Na2CaHfTe4 in P2/m, -1% biaxial strain in the (010) plane; DFT-PBEsol; calculated minimum direct energy gap: 0.201 eV
moganite (silicon dioxide), +1.6% biaxial strain in the (010) plane; DFT (r2SCAN); cell length a: 14.03 Å; b-axis lattice constant: 4.864 Å; c lattice constant: 8.863 Å; calculated density: 2.544 g cm⁻³; average nearest-neighbour interatomic distance: 1.613 Å; shortest O nearest-neighbour distance: 1.613 Å [expt.: unstrained SiO2 (amorphous, fused quartz): density = 2200 kg/m³ (298 K)]
Zr3S3Se2Te in Cm, -3% biaxial strain in the (001) plane; r2SCAN+D3(BJ); cell length a: 18.91 Å; b-axis lattice constant: 3.648 Å; c lattice constant: 6.349 Å; calculated density: 4.978 g cm⁻³; average nearest-neighbour interatomic distance: 2.595 Å; shortest Se nearest-neighbour distance: 2.642 Å
SrHfTeO6 in P312; DFT (r2SCAN); Voigt–Reuss–Hill shear modulus: 47.12 GPa; polycrystalline Young's modulus (Hill): 122.0 GPa; stiffness matrix element C11: 230.6 GPa; stiffness matrix element C12: 114.3 GPa; stiffness matrix element C13: 53.20 GPa
Al3As2Se in P-3m1; SevenNet-l3i5 (machine-learned potential); atomic volume: 19 Å³ per atom
Al2NP in R3m, at 8 GPa; WC; atomic volume: 14 Å³ per atom
PtIr3Ge2 in P-6m2; DFT (r2SCAN); E_f: 0.0 eV/atom
MnFeGe2 in P4/mmm, -2.25% biaxial strain in the (100) plane; DFT-PBEsol; c lattice constant: 5.631 Å; calculated density: 9.121 g cm⁻³; average nearest-neighbour interatomic distance: 2.474 Å; shortest Mn nearest-neighbour distance: 2.476 Å; distance from manganese to the furthest atom in its first coordination sphere: 2.476 Å; strain perpendicular to the (100) plane: 2.114 %